Calculated properties

Sn at the Si position in hexagonal HfBeSi in No. 194 (1/24 substitution) was studied in GGA-PBEsol, where its energy of substitution equals 1.93 eV.

Within SevenNet-0 (machine-learned potential), P at the S position (site 2 of 4) in trigonal Hf4S4SeTe3 in No. 156 (1/12 substitution) (remark: doubtful: it includes the strain energy of another functional's geometry) is found to have an energy of substitution of 1.96 eV.

Au at the Rh position (site 2 of 2) in hexagonal Rh6NbHf in No. 187 (1/18 substitution) was studied in LDA (remark: doubtful: it includes the strain energy of another functional's geometry), where its energy of substitution equals 0.27 eV.

Within PET-OMat-S+D3(BJ) (machine-learned potential), Sb substituting for Si in Ba3Ga3Si2NbO14 in P321 (1 in 4) is found to have an energy of substitution of 6.22 eV.

Within GGA-PBEsol, Cu substituting for Pd (site 1 of 2) in TiAl3-type Pd3In in I4/mmm (1 in 24) is found to have an energy of substitution of 0.09 eV.

Within MACE-MPA-0 (machine-learned potential), In substituting for Hf (10-fold site) in Hf3Te2 in I4/mmm (1 in 15) (remark: doubtful: it includes the strain energy of another functional's geometry) is found to have an energy of substitution of 0.80 eV.

Within PET-MAD-S 1.6 (machine-learned potential), Sr substituting for K in RbK2I3 in Immm (1 in 10) is found to have an energy of substitution of -0.46 eV.

Within r2SCAN-L, Ag at the Pt position (4-fold site) in tetragonal Al4PdPt3Ca2 in No. 115 (1/12 substitution) (remark: doubtful: it includes the strain energy of another functional's geometry) is found to have an energy of substitution of 2.02 eV.